Calculated properties

harmonic transition-state theory on RPBE//rev-vdW-DF2 run on bond scission of adsorbed CHCHCHCHCHCH that gives CHCHCHCHCCH* and H* on tungsten (110) finished: log10 of the forward rate constant in s⁻¹ (200 °C) = 12.0, log10 of the forward rate constant in s⁻¹ (300 °C) = 12.2, log10 of the forward rate constant in s⁻¹ (400 °C) = 12.3, log10 of the backward rate constant in s⁻¹ (300 °C, per site at unit coverages) = 2.9
HISS run on m-hafnium oxide, pair made of a vacant oxygen site and a hydrogen interstitial defect (Va_O–Hᵢ), O sublattice position coordinated by 3 Hf atoms, mean separation 2.08 Å, total spin magnetization 1 μB (charge state +2), 0 μB (charge state +1), metastable state of the +2 defect (remark: one charge is never the lowest (negative U); the pair isn't bound at some charges; the host also self-traps holes; such values missed their lab check) finished: vertical photoionization energy (hole release from charge +2) = 1.99 eV
DFT-r2SCAN run on h-boron nitride [P6₃/mmc], pair made of a boron-on-nitrogen antisite and a nitrogen-on-boron antisite (B_N–N_B), at the measured lattice, charge 0, C1 but nearly Cs symmetry, atom: the defect's B, with 2 N and 1 B as neighbours finished: on-site force constant (stiffest axis, with all other atoms held) = 75.0 eV/Å², on-site force constant (middle axis, with all other atoms held) = 40.1 eV/Å², on-site force constant (softest axis, with all other atoms held) = 8.50 eV/Å²
DD-r2SCAN run on HfZrO₄ (HZO) [Pc], pair made of a tungsten-for-hafnium substitution and a hydrogen interstitial defect (W_Hf–Hᵢ), total spin moment of 2 μB in the -1 charge state and 1 μB in the -2 charge state, with a metastable structure in the -2 charge state (remark: such values missed their lab check) finished: vertical photoionization energy (electron release from charge -2) = 2.39 eV
r2SCAN on r2SCAN+rVV10 geometries run on P substituting for Hf at the 180° domain wall on (010) in ferroelectric orthorhombic (Pca2_1) Hf₀.₅Zr₀.₅O₂, for a defect in the +1 charge state at (0, 0, 0) of the nonpolar parent cell, one per 53 Å² of wall, cation layers alternating along c, tetragonal distortion inverted, polar layers in registry, Pbca-like wall advancing as O moves through the cation plane (remark: not checked against measurements; the defect partly reverses its neighbours; a lower path may be missing; uncorrected for its images' field, which can attract the wall) finished: barrier for the wall to step through the defect (easier direction) = 1.204 eV, barrier for the wall to step through the defect (harder direction) = 1.426 eV, highest overall climb for the wall to pass the defect (easier direction) = 1.828 eV, highest overall climb for the wall to pass the defect (harder direction) = 1.829 eV
r2SCAN-D4/SMD//B3LYP-D4 run on In-P bond breaking by H2O in the water-solvated In(OH)₂(H₂O)-PH₂ cluster model of InP, extra explicit H2O: 6, medium: pure water, reaction: hydrolysis (remark: this method missed its lab check; the change with temperature is unreliable; the metal has fewer neighbors than in many solids, so may react far more easily than its film; the metal may hold too few waters; ωB97M-V's barriers on metals are below measured ones) finished: log10 of the Eyring rate per bond in s⁻¹ (80 °C, in pure water) = 0.5, log10 of the Eyring rate per bond in s⁻¹ (160 °C, in pure water) = 2.9
DFT-HSE06 run on Al₇BN₈ [Cm], beryllium-for-aluminum substitution (Be_Al), ordered compound, not a random alloy, Wyckoff site 4b, 4 × N at d_avg = 1.90 Å (remark: the host's gap may be too narrow; not checked against measurements) finished: transition level above valence band (+2/+1) = 0.73 eV, transition level below conduction band (+2/+1) = 4.32 eV, transition level above valence band (+1/-1) = 1.81 eV, transition level below conduction band (+1/-1) = 3.23 eV
DFT-r2SCAN run on 2H-WSe2 [P63/mmc], P on Se's site, 2H polytype, at the measured lattice, charge -1, C3v symmetry, local vibrational mode: the 2nd highest of 2, 2-fold degenerate finished: harmonic wavenumber = 342 cm-1, harmonic wavenumber (from the fewer displacements used to compare functionals) = 344 cm-1
r2SCAN-D4//ωB97X-D3(BJ) run on reactant complex of the gas-phase insertion MoCp2Cl2 + SiCl2 → Mo(SiCl3)Cp2Cl, multiplicity = 1 (remark: not checked against measurements) finished: enthalpy at 298 K relative to the separated reactants = -86.3 kJ/mol
DFT-r2SCAN run on an α-In2Se3-type monolayer of In2Se2Te (Se-In-Se-In-Te from the bottom), the polar form is the one with its fourfold metal below, in a form that is polar, but stacked as AbBaC, on the polar form's lattice (remark: not checked against measurements) finished: energy relative to the polar form = 7.21 meV per 5-atom cell
r2SCAN+rVV10//rev-vdW-DF2 run on CH₂OH adsorbed on the (101̄5) surface of Ru precovered with 2.4 Me-amd per nm², 1.69 nm² cell, Me-amd: N,N'-dimethylacetamidinate (remark: the same calculation in rev-vdW-DF2 missed its lab check on clean surfaces; the clean surface's cell may differ in width) finished: change in adsorption energy from the clean surface (positive if weaker) = 0.52 eV
HSE06 on r2SCAN geometries run on amorphous In-Zn oxide (In:Zn = 1:3), O atom (bonded to 4 Zn; 2.14 Å from the defect) at interstitial H (charge -1; as H on metal; nearest metals Zn at 1.5 Å, Zn at 1.8 Å, Zn at 2.1 Å, Zn at 2.7 Å and Zn at 3.1 Å) (remark: such values missed their lab check; a learned potential made the glass; usually not the lowest form at this charge) finished: quadrupole coupling C_Q of ¹⁷O = -1.89 MHz
LAK on r2SCAN geometries run on non-crystalline In-Ga oxide of metal composition In:Ga = 1:5, In atom (bonded to 6 O; 2.77 Å from the defect) at an O vacancy holding two H (charge +2; as one H on metal and a hydroxyl; the missing O was bonded to 1 In and 2 Ga; nearest metals Ga at 1.8 Å, Ga at 1.9 Å, In at 2.3 Å, Ga at 3.1 Å and Ga at 3.3 Å) (remark: such values missed their lab check, which had only other elements; a learned potential made the glass) finished: quadrupole coupling C_Q of ¹¹⁵In = 219 MHz
DFT-r2SCAN run on Ta₂C (tantalum hemicarbide) [P3̄m1], nitrogen interstitial defect (Nᵢ), lowest-energy site, N coordinated by 6 Ta and 2 C (remark: rough, from a coarse k-mesh) finished: relaxation volume = 2.4 Å³
r2SCAN ΔSCF on r2SCAN+rVV10 geometries run on surface-hydroxylated anatase TiO₂(001) (4.7 OH_t/nm²), surface Ti atom (bonded to 4 O, and to O of the adsorbate; 1.5 Å below the adsorbate-free surface's top heavy atom) beside the adsorbed product of the step OH* + EtOH → OEt* + H2O, coverage 0.78 × 10¹⁴ cm⁻² (remark: the real surface's full reconstruction is left out; its calibration, in a metal, may not carry over; the product may have lower forms; less sure for a transition metal in a compound) finished: core-level Ti 2p3/2 binding energy (from the vacuum level of the adsorbate-free surface, calibrated to one measured line) = 463.18 eV
PBE0-D3(BJ)//ωB97X-D3(BJ) run on gas-phase silylation Hf(N(CH3)2)3Cp + SiH4 → Hf(N(CH3)2)3(SiH3) + CpH (remark: not checked against measurements) finished: reaction enthalpy at 298 K = 150.4 kJ/mol
RPBE//rev-vdW-DF2 run on AlH(CH₃)Cl adsorbed on the Al/Ru-terminated RuAl(110) surface (remark: the same calculation in rev-vdW-DF2 missed its lab check) finished: adsorption energy (negative if bound) = -2.11 eV, formation energy (against Al(s), CH4(g), HCl(g) and H2(g)) = -2.10 eV
DFT-r2SCAN run on Ni₂Al₃ [P3̄m1], free-standing (112̄0) nanofilm (thickness 1.4 nm), 7-atomic-layer film with current flowing along [11̄00] at 300 K (remark: not checked against measurements) finished: ballistic conductance per width (Fermi level shifted by -0.2 eV) = 10.6 G₀/nm, ballistic conductance per width (Fermi level shifted by -0.1 eV) = 10.3 G₀/nm, ballistic conductance per width (Fermi level shifted by +0.1 eV) = 10.1 G₀/nm, ballistic conductance per width (Fermi level shifted by +0.2 eV) = 10.3 G₀/nm
DFT-HSE06 run on zinc-blende GaAs [F-43m], C on As's site next to a vacancy of As, charge +1, spin 1/2, about Cs symmetry, nucleus: Ga with 1 C at 1.98 Å and 2 As at 2.46 Å, 4.74 Å from the atom with the most spin (remark: this charge is never the stable one) finished: net spin on the atom (in its Voronoi cell) = 0.035 electrons, net s spin on the atom (in its PAW sphere) = 0.002 electrons, net p spin on the atom (in its PAW sphere) = 0.009 electrons
r2SCAN ΔSCF on HSE06 geometries run on (001)Si/HfO₂ structure, O atom (bonded to 1 P at 1.66 Å and 1 Si at 1.68 Å with an angle of 148°; bonded to the added P; at the interface) at a Si dangling bond (backed by two Si and one O) with P in place of the Si (charge 0; 0.4 Å into the Si from the interface) in a stack (remark: atoms' shifts narrowly missed their lab check; one small model of the interface) finished: core-level O 1s binding-energy shift (relative to the mean line inside the amorphous HfO2 without the defect) = 1.18 eV
DFT-HSE06 run on Si (silicon), pair made of a substitutional zinc atom and a nickel interstitial defect (Zn_Si–Niᵢ), charge 0, spin 1, about C3v symmetry, nucleus: Si with 4 Si at 2.35 to 2.37 Å, 4.3 Å from the atom with the most spin, mean of 6 alike (remark: the ground state is unsure) finished: net spin on the atom (in its Voronoi cell) = 0.022 electrons, net s spin on the atom (in its PAW sphere) = 0.001 electrons, net p spin on the atom (in its PAW sphere) = 0.005 electrons, net d spin on the atom (in its PAW sphere) = 0.002 electrons
HSE06 on r2SCAN geometries run on non-crystalline In-Zn oxide of metal composition In:Zn = 1:2, Zn atom (bonded to 4 O; 3.79 Å from the defect) at an O vacancy holding two H (charge +2; as one H on metal and a hydroxyl; the missing O was bonded to 2 In and 2 Zn; nearest metals In at 2.1 Å, Zn at 2.1 Å, Zn at 2.4 Å, In at 2.8 Å and Zn at 3.0 Å) (remark: such values missed their lab check; a learned potential made the glass; the sign means little, as η is near 1) finished: quadrupole coupling C_Q of ⁶⁷Zn = -16.8 MHz
LAK on r2SCAN geometries run on amorphous Ga-Zn oxide (Ga:Zn = 2:1), Ga atom (bonded to 4 O; 2.94 Å from the defect) at interstitial H (charge -1; as a hydroxyl; nearest metals Zn at 2.3 Å, Ga at 2.4 Å, Zn at 2.9 Å, Ga at 2.9 Å and Ga at 3.1 Å) (remark: such values missed their lab check; a learned potential made the glass; metals trap two of the electrons; includes a lasting rearrangement of the glass) finished: quadrupole coupling C_Q of ⁷¹Ga = 13.7 MHz
DFT-r2SCAN run on fcc Cu Σ11 (113)[11̄0] symmetric tilt grain boundary containing Cr solute, solute swapped for a Cu atom 1.2 Å from the plane of the boundary, one per 0.85 nm² of boundary area (remark: this method missed its lab check) finished: segregation energy from a substitutional site in bulk Cu (negative if bound) = 0.00 eV
DFT-HSE06 run on O vacancy close to the GaAs(110)/HfO₂ interface, 4.2 Å deep in a-HfO₂ from interface 1 (top (110) surface of GaAs), 4-fold Hf-coordinated site (remark: one site in one model; this method missed its lab check) finished: isotropic Hf-177 hyperfine coupling of the atom with the most spin (charge state -1) = 199.1 MHz
DFT-r2SCAN run on interstitial O in the SiO₂/Si(111) interface region, 0.7 Å from interface 1 into the Si, q = 0: bonded to 2 Si, q = -2: bonded to 2 Si (remark: one site in one model; its rebonding leaves an atom further out short of a bond; the same calculation in HSE06 missed its lab check) finished: effective correlation energy U (charge -1) = -2.08 eV
rev-vdW-DF2 run on TiN(111) with a full layer of O on the sites of the next N layer and H on one O in three, band of the antisymmetric Ti-O stretch of OH bonded to three Ti (2 modes per cell) at the reacting site before the step O-H* + SiMe3(NMe2) → O-SiMe3* + HNMe2, simulation cell of 0.9 nm² (remark: not checked against measurements; an idealized termination; less sure, as it couples to atoms that were held) finished: infrared intensity (per cell, field normal to the surface) = 0.0 km/mol
DFT-HSE06 run on ZnO (zinc oxide), pair made of a silver-for-zinc substitution and a gallium-for-zinc substitution (Ag_Zn–Ga_Zn), lowest-energy configuration for each charge state (remark: not checked against measurements) finished: relaxation volume (charge 0) = 7.2 Å³, slope of the formation energy with tensile biaxial strain in the (001) plane (charge 0) = -74 meV/%, slope of the formation energy with tensile strain under uniaxial stress along [100] (charge 0, minimum over orientations) = -27 meV/%, slope of the formation energy with tensile strain under uniaxial stress along [100] (charge 0, maximum over orientations) = -17 meV/%
r2SCAN+rVV10 run on MoO₂Cl₂ adsorbed on GaN(0001) with 3/4 ML Cl (three Cl per four top Ga atoms), adsorbed without dissociation, 0.95/nm² (remark: distant slab atoms move, so it may depend on the cell's size; the slab has an unscreened polarization field) finished: shortest bond from adsorbate Mo to surface Cl = 2.57 Å, shortest bond from adsorbate O to surface Ga = 1.90 Å, largest change in Mo-O bond length on adsorption = 0.120 Å, largest change in Mo-Cl bond length on adsorption = 0.052 Å
r2SCAN+rVV10 run on a single P adatom on Ir(100) finished: distance to the nearest Ir atom (at its lowest site) = 2.37 Å, height above the clean surface's outermost atom (at its lowest site) = 1.42 Å, Bader charge (at its lowest site) = 0.08 e, magnitude of its Hirshfeld spin moment (at its lowest site) = 0.00 μB
DD-PBE0 on HSE06 geometries run on InGaZnO4 [P2/m], N on O's site next to N on O's site, Ga and Zn ordered in rows, charge -1, spin 1/2, on the O site with 2 Ga and 2 Zn at a mean 2.03 Å and the O site with 2 Ga and 2 Zn at a mean 2.03 Å, about C1 symmetry, nucleus: In with 6 O at 2.15 to 2.22 Å, 3.23 Å from the atom with the most spin finished: quadrupole coupling eQVzz/h of ¹¹⁵In = 153 MHz, net spin on the atom (in its Voronoi cell) = -0.001 electrons
r2SCAN ΔSCF run on alpha-Al2O3 [R-3c], C on Al's site next to Hf on Al's site, charge +2, atom: C with 3 O at 1.30 Å, part of the defect (remark: such values missed their lab check; less sure, as charge may have moved towards the hole) finished: core-level C 1s binding-energy shift (relative to C on Al's site at charge +1) = 0.31 eV, final-state (screening) part of the C 1s shift (relative to C on Al's site at charge +1) = 0.05 eV